First-principles data

* amorphous Al2O3 with 7.2 F per nm², reaction Al(C2H5)2* + F* → Al vacancy + AlF(C2H5)2(g) at a top Al atom (originally bonded to 2 O and 2 F), 1.11 nm² cell: ωB97M-V//r2SCAN+rVV10 (remark: not checked against measurements; a state may be metastable; one patch of a glass that a learned potential made; the surface is metastable, as it has a lower form) ΔE_des of the etch product 2.77 eV
* β-ZrF4(100) with one added ZrF4 unit, reaction ZrCl4* → ZrCl4(g) at the added Zr atom (originally bonded to 6 F), 1.54 nm² cell: RPBE//r2SCAN+rVV10 (remark: not checked against measurements; a state may be metastable) ΔE_des of the etch product -0.26 eV
* (10-14)-oriented MgCl2 surface, reaction Mg(CO)* + 2 Cl* → Mg vacancy + MgCl2(CO)(g) at a top Mg atom (originally bonded to 5 Cl), 1.56 nm² supercell: HSE06-D3(BJ)//r2SCAN+rVV10 (remark: not checked against measurements) ΔE_des of the etch product 3.44 eV
* (10-14)-oriented NiCl2 surface, reaction Ni* + 2 Cl* → Ni vacancy + NiCl2(g) at a top Ni atom (originally bonded to 5 Cl), 1.44 nm² supercell: ωB97M-V//r2SCAN+rVV10 (remark: not checked against measurements) ΔE_des of the etch product 3.47 eV
* fluorine-passivated β-Ga2O3(010) with 11.6 fluorine atoms per nm², reaction GaCl3* → Ga vacancy + GaCl3(g) at a top Ga atom (originally bonded to 3 F and 2 O), 1.37 nm² supercell: r2SCAN+rVV10 (remark: not checked against measurements; a state may be metastable; the surface is metastable, as it has a lower form) ΔE_des of the etch product 3.60 eV
* amorphous HfO2 (6.7 F nm⁻²), reaction Hf(CO)* + 4 F* → Hf vacancy + HfF4(CO)(g) at a top Hf atom (originally bonded to 5 F and 1 O), 1.19 nm² supercell: rev-vdW-DF2//r2SCAN+rVV10 (remark: not checked against measurements; a state may be metastable; one patch of a glass that a learned potential made; the surface is metastable, as it has a lower form) ΔE_des of the etch product 3.32 eV
* amorphous AlF3 model, reaction Al(PMe3)2* + 3 F* → Al vacancy + AlF3(PMe3)2(g) at a top Al atom (originally bonded to 5 F), 1.39 nm² supercell: ωB97M-V//r2SCAN+rVV10 (remark: not checked against measurements; a state may be metastable; one site of one small amorphous model) ΔE_des of the etch product 4.24 eV
* fluorinated m-HfO2(-111), F areal density 18.3 × 10¹⁴ cm⁻², reaction Hf(py)2* + 4 F* → Hf vacancy + HfF4(py)2(g) (py = pyridine) at a top Hf atom (originally bonded to already come out onto the surface, 6.3 Å from its site, and has 6 F), rebuilt surface geometry, in-plane cell area 1.31 nm²: r2SCAN+rVV10 (remark: not checked against measurements; crowded by its periodic images; the surface has many rebuilt forms, and lower ones may exist; the surface is metastable, as it has a lower form) ΔE_des of the etch product 4.25 eV
* hexacoordinate site on the (01-12) face of GaF3, reaction Ga(CH3)2* + F* → Ga vacancy + GaF(CH3)2(g) at a top Ga atom (originally bonded to 6 F), 2.01 nm² supercell: r2SCAN+rVV10 (remark: not checked against measurements; a state may be metastable) ΔE_des of the etch product 3.50 eV
* (10-14)-oriented CoCl2 surface, reaction Co(py)* + 2 Cl* → Co vacancy + CoCl2(py)(g) (py = pyridine) at a top Co atom (originally bonded to 5 Cl), 1.49 nm² supercell: rev-vdW-DF2//r2SCAN+rVV10 (remark: not checked against measurements) ΔE_des of the etch product 1.96 eV
* HfF4(100) with one added HfF4 unit, reaction Hf(py)* + 4 F* → HfF4(py)(g) (py = pyridine) at the added Hf atom (originally bonded to 6 F), 1.52 nm² cell: HSE06-D3(BJ)//r2SCAN+rVV10 (remark: not checked against measurements) ΔE_des of the etch product 2.27 eV
* wurtzite-type ZnO(10-10), clean surface, reaction Zn(CH3COO)2* + 2 H* (on O) → Zn vacancy holding 2 H + Zn(CH3COO)2(g) at a top Zn atom (originally bonded to 3 O), 1.34 nm² supercell: HSE06-D3(BJ)//r2SCAN+rVV10 (remark: not checked against measurements; a state may be metastable) ΔE_des of the etch product 3.70 eV
* fluorinated bixbyite In2O3(111) with 3.4 F/nm², reaction In(hfac)* + 2 F* → In vacancy + InF2(hfac)(g) at a top In atom (originally bonded to 3 O and 3 F), 1.78 nm² supercell: RPBE//r2SCAN+rVV10 (remark: not checked against measurements; a state may be metastable) ΔE_des of the etch product 2.09 eV
* (10-10)-oriented LaCl3 surface, reaction La(CH3)2* + Cl* → La vacancy + LaCl(CH3)2(g) at a top La atom (originally bonded to 8 Cl), 1.96 nm² supercell: r2SCAN+rVV10 (remark: not checked against measurements) ΔE_des of the etch product 4.51 eV
* β-ZrF4 (-111) surface, reaction Zr(acac)4* → Zr vacancy + Zr(acac)4(g) at a top Zr atom (originally bonded to 6 F), 1.80 nm² supercell: RPBE//r2SCAN+rVV10 (remark: not checked against measurements; a state may be metastable) ΔE_des of the etch product -1.88 eV
* δ-ZnCl2(100), reaction Zn(PMe3)2* + 2 Cl* → Zn vacancy + ZnCl2(PMe3)2(g) at a top Zn atom (originally bonded to 4 Cl), 1.82 nm² cell: rev-vdW-DF2//r2SCAN+rVV10 (remark: not checked against measurements; a state may be metastable) ΔE_des of the etch product 1.98 eV